Simulation summary

formula	system	method	remark	result
bare (110) face of tungsten	H2O adsorbed on a full inhibitor layer of trimethoxy(phenyl)silane (bound by SiPh(OMe)3 → SiC9H13O3* + ½ H2; 1.3 per nm²), 1.48 nm² cell, gas at 10 Pa	transition-state theory on rev-vdW-DF2//r²SCAN+rVV10	r2SCAN+rVV10 missed its lab check on layers' densities and losses; includes a rearrangement of the surface; some of the layer's molecules broke further as it was packed	log₁₀ of the equilibrium fractional surface coverage of the undissociated molecule at 250 °C, reactions excluded -5.0
OH-terminated amorphous HfO2 (6.7 OH nm⁻²)	reaction [C8H17S]* + HfCp(NMe2)3 → NMe2* + [C8H17S]Hf(C5H5)(NMe2)2 (HfCp(NMe2)3 = (cyclopentadienyl)tris(dimethylamido)hafnium) at a full inhibitor layer of 1-octanethiol (bound by OctSH + OH* → C8H17S* + H2O; 4.2 per nm²), less one molecule per cell,, 1.19 nm² cell	ωB97M-V//r²SCAN+rVV10	not checked against measurements; one patch of a glass that a learned potential made	adsorbed-product state energy with respect to the isolated reactants -0.63 eV
bare (0001) face of ruthenium	reaction [C4H9S]* + HfCpCl3 → Cl* + [C4H9S]Hf(C5H5)Cl2 (HfCpCl3 = trichloro(cyclopentadienyl)hafnium) at a full inhibitor layer of butanethiol (bound by BuSH → C4H9S* + ½ H2; 5.7 per nm²), less one molecule per cell,, 1.57 nm² cell, gas at 10 Pa	transition-state theory on r²SCAN+rVV10	not checked against measurements; from a constrained structure, not a true saddle; with estimated vibrations	log10(net TOF / s⁻¹) at 150 °C, without competing reactions -13.9; log10(net TOF / s⁻¹) at 250 °C, without competing reactions -11.6; log10(net TOF / s⁻¹) at 350 °C, without competing reactions -10.1
bare Cu(111)	(tert-butylimido)tris(dimethylamido)tantalum adsorbed, 1.48 nm² cell	transition-state theory on rev-vdW-DF2//r²SCAN+rVV10	this method missed its lab check on desorption	Ea(molecular desorption, 250 °C) in the Arrhenius rate law 1.32 eV; common logarithm of k_des in s⁻¹ for the molecularly adsorbed species leaving intact at 150 °C 6.9; common logarithm of k_des in s⁻¹ for the molecularly adsorbed species leaving intact at 250 °C 10.0; common logarithm of k_des in s⁻¹ for the molecularly adsorbed species leaving intact at 350 °C 12.0
amorphous SiO2 with 4.1 OH per nm²	tetrakis(dimethylamido)hafnium adsorbed on a full inhibitor layer of octylphosphonic acid (bound by OctPO3H2 + OH* → PC8H18O3* + H2O; 4.1 per nm²), less one molecule per cell,, 1.45 nm² cell	ωB97M-V//r²SCAN+rVV10	not checked against measurements; one patch of a glass that a learned potential made; the reference layer relaxed to a lower form; the slab has a lower form	molecular adsorption energy (negative if bound) -0.97 eV
bare Co(0001)	reaction MoCl5 → MoCl5* (between the inhibitors) at a full inhibitor layer of butylphosphonic acid (bound by BuPO3H2 → PC4H10O3* + ½ H2; 5.4 per nm²), less one molecule per cell,, 1.47 nm² cell	r²SCAN+rVV10	not checked against measurements; the inhibitors move aside, over an unknown barrier; the top may be a constrained point on the way into the layer	apparent activation energy relative to the separated reactants -0.45 eV
bare (110) face of molybdenum	reaction C11H19O2* + H2 → Hthd + H* at a full inhibitor layer of 2,2,6,6-tetramethyl-3,5-heptanedione (enol) (bound by Hthd → C11H19O2* + ½ H2; 1.3 per nm²), 1.54 nm² cell	RPBE//r²SCAN+rVV10	r2SCAN+rVV10 missed its lab check on layers' densities and losses; a higher saddle may lie on the way	apparent activation energy relative to the separated reactants 1.00 eV; highest energy barrier from a minimum lying on the path itself 1.35 eV
bare TiN(100)	reaction MoCl5 → MoCl4* + Cl* at a full inhibitor layer of methanesulfonic acid (bound by MeSO3H → CH3SO3* + ½ H2; 5.6 per nm²), less one molecule per cell,, 1.78 nm² cell, gas at 10 Pa	transition-state theory on rev-vdW-DF2//r²SCAN+rVV10	not checked against measurements; each molecule is taken to wait as the bound ion; from a constrained structure, not a true saddle; with estimated vibrations	common logarithm of the rate coefficient for the reverse process (per second) at 400 °C 8.0
OH-terminated amorphous Al2O3 (7.2 OH nm⁻²)	reaction [C6H5N]H* + ZnEt2 → [C6H5N]ZnEt* + C2H6 (ZnEt2 = diethylzinc) at a full inhibitor layer of aniline (bound by aniline + OH* → C6H6N* + H2O; 4.5 per nm²), less one molecule per cell,, 1.11 nm² cell	rev-vdW-DF2//r²SCAN+rVV10	not checked against measurements; an unconfirmed saddle; one patch of a glass that a learned potential made; the slab has a lower form	apparent activation energy relative to the separated reactants 1.04 eV
Si(100)-(2×1) surface with one OH and one H per dimer and all OH groups aligned on one side of the row	reaction Si-H* + Ru(tmm)(CO)3 → Si-Ru(CO)3(tmm·H)* (Ru(tmm)(CO)3 = tricarbonyl(trimethylenemethane)ruthenium), 1.18 nm² cell	ωB97M-V//r²SCAN+rVV10	r2SCAN+rVV10 missed its lab check on barriers; from a constrained structure, not a true saddle	surface reaction barrier starting from the adsorbed state 1.99 eV; apparent activation energy relative to the separated reactants 1.39 eV
amorphous WO3 surface bearing 4.1 OH groups per square nanometer, a model of the native oxide on W metal	HfCl4 adsorbed on a full inhibitor layer of butylphosphonic acid (bound by BuPO3H2 + OH* → PC4H10O3* + H2O; 1.4 per nm²), less one molecule per cell,, 1.46 nm² cell	transition-state theory on rev-vdW-DF2//r²SCAN+rVV10	not checked against measurements; one patch of a glass that a learned potential made; with estimated vibrations	Ea(molecular desorption, 250 °C) in the Arrhenius rate law 0.91 eV; common logarithm of k_des in s⁻¹ for the molecularly adsorbed species leaving intact at 150 °C 6.4; common logarithm of k_des in s⁻¹ for the molecularly adsorbed species leaving intact at 250 °C 8.5; common logarithm of k_des in s⁻¹ for the molecularly adsorbed species leaving intact at 350 °C 9.9
bare Pt(111)	reaction C6H15O3Si* + H2O → Si(nPr)(OMe)3 + OH* at a full inhibitor layer of trimethoxy(propyl)silane (bound by Si(nPr)(OMe)3 → SiC6H15O3* + ½ H2; 1.8 per nm²), 1.67 nm² cell, gas at 10 Pa	transition-state theory on r²SCAN+rVV10	this method missed its lab check on layers' densities and losses	Arrhenius activation energy at 250 °C, relative to the adsorbed state 1.48 eV; log10 of the frequency factor for reaction of the adsorbed molecule in s⁻¹ at 250 °C 12.2; log10 of the first-order rate constant for reaction of the adsorbed species, in s⁻¹, at 250 °C -2.1; common logarithm of the rate coefficient for the reverse process (per second) at 250 °C 5.6; Ea,des of the gaseous product at 250 °C (Arrhenius) 1.31 eV; log₁₀ of the Arrhenius prefactor for desorption of the gaseous reaction product, in s⁻¹, at 250 °C 19.0